First-principles data

- SiO2/Si(001) (model 2), Si atom (bonded to 4 O at 1.62 to 1.65 Å; 3.9 Å from the defect's centre; 2.3 Å into the amorphous SiO2 from the interface) at interstitial H (charge +1; 5.4 Å into the amorphous SiO2 from the interface) in a stack: HSE06 ΔSCF (remark: atoms' shifts narrowly missed their lab check; one small model of the interface; the frozen core made Si's shifts 12% too large in test molecules; includes this model's interface dipole) Si 2p core-level binding-energy shift ΔEB from the average peak position inside the pristine silicon 5.03 eV